Calculated properties

Q: What does binary-encounter-Bethe (BEB) theory on Hartree-Fock orbitals with an ωB97M-V threshold give for gaseous Pt(O2CH)2 (name: bis(formato)platinum) (remark: not checked against measurements)?
A: The total electron-impact ionization cross section Q_ion(10 eV) is 0.0329 Å².

Q: What does binary-encounter-Bethe (BEB) theory on G0W0 levels//ωB97X-D3(BJ) give for gaseous LaCl3(PMe3) (name: trichloro(trimethylphosphine)lanthanum) (remark: not checked against measurements)?
A: The total electron-impact ionization cross section Q_ion(10 eV) is 0.0155 Å², the total electron-impact ionization cross section Q_ion(12 eV) is 1.36 Å², the total electron-impact ionization cross section Q_ion(15 eV) is 5.56 Å², the total electron-impact ionization cross section Q_ion(20 eV) is 12.6 Å², the total electron-impact ionization cross section Q_ion(30 eV) is 21.9 Å² and the total electron-impact ionization cross section Q_ion(50 eV) is 28.8 Å².

Task: estimate the binary-encounter-Bethe (BEB) theory on G0W0 levels//ωB97X-D3(BJ) result for gaseous Ti(NHMe)4 (name: tetrakis(methylamido)titanium) (remark: not checked against measurements).
Answer: total electron-impact ionization cross section Q_ion(10 eV) 0.955 Å², total electron-impact ionization cross section Q_ion(12 eV) 2.41 Å², total electron-impact ionization cross section Q_ion(15 eV) 5.35 Å², total electron-impact ionization cross section Q_ion(20 eV) 11.5 Å², total electron-impact ionization cross section Q_ion(30 eV) 20.1 Å² and total electron-impact ionization cross section Q_ion(50 eV) 27.0 Å²

Task: estimate the binary-encounter-Bethe (BEB) theory on G0W0 levels//ωB97X-D3(BJ) result for gaseous GaCl2(NMe2) (name: dichloro(dimethylamido)gallium) (remark: not checked against measurements).
Answer: total electron-impact ionization cross section Q_ion(10 eV) 0.116 Å², total electron-impact ionization cross section Q_ion(12 eV) 0.444 Å², total electron-impact ionization cross section Q_ion(15 eV) 2.34 Å², total electron-impact ionization cross section Q_ion(20 eV) 6.38 Å², total electron-impact ionization cross section Q_ion(30 eV) 12.0 Å² and total electron-impact ionization cross section Q_ion(50 eV) 16.5 Å²

Task: estimate the binary-encounter-Bethe (BEB) theory on G0W0 levels//ωB97X-D3(BJ) result for gaseous GaFI (name: fluoroiodogallium) (remark: not checked against measurements).
Answer: total electron-impact ionization cross section Q_ion(10 eV) 0.0791 Å², total electron-impact ionization cross section Q_ion(12 eV) 0.826 Å², total electron-impact ionization cross section Q_ion(15 eV) 2.26 Å², total electron-impact ionization cross section Q_ion(20 eV) 4.44 Å², total electron-impact ionization cross section Q_ion(30 eV) 7.11 Å² and total electron-impact ionization cross section Q_ion(50 eV) 9.06 Å²

Task: estimate the binary-encounter-Bethe (BEB) theory on G0W0 levels//ωB97X-D3(BJ) result for gaseous PMe2(NHtBu) (name: (tert-butylamino)dimethylphosphine) (remark: not checked against measurements).
Answer: total electron-impact ionization cross section Q_ion(10 eV) 0.499 Å², total electron-impact ionization cross section Q_ion(12 eV) 1.32 Å², total electron-impact ionization cross section Q_ion(15 eV) 3.75 Å², total electron-impact ionization cross section Q_ion(20 eV) 9.47 Å², total electron-impact ionization cross section Q_ion(30 eV) 17.5 Å² and total electron-impact ionization cross section Q_ion(50 eV) 23.8 Å²

Q: What does binary-encounter-Bethe (BEB) theory on G0W0 levels//ωB97X-D3(BJ) give for gaseous Co(CO)(NO)(PF3) (name: carbonyl(nitrosyl)(trifluorophosphine)cobalt) (remark: not checked against measurements; spin-contaminated)?
A: The total electron-impact ionization cross section Q_ion(10 eV) is 0.291 Å², the total electron-impact ionization cross section Q_ion(12 eV) is 0.840 Å², the total electron-impact ionization cross section Q_ion(15 eV) is 1.66 Å², the total electron-impact ionization cross section Q_ion(20 eV) is 3.83 Å², the total electron-impact ionization cross section Q_ion(30 eV) is 8.46 Å² and the total electron-impact ionization cross section Q_ion(50 eV) is 13.3 Å².

Q: What does binary-encounter-Bethe (BEB) theory on Hartree-Fock orbitals with an ωB97M-V threshold give for gaseous CrS3 (name: chromium trisulfide) (remark: not checked against measurements; its ionization threshold is unsure; Hartree-Fock's electronic state differs from DFT's, so it's rougher; spin-contaminated)?
A: The total electron-impact ionization cross section Q_ion(10 eV) is 0.0675 Å².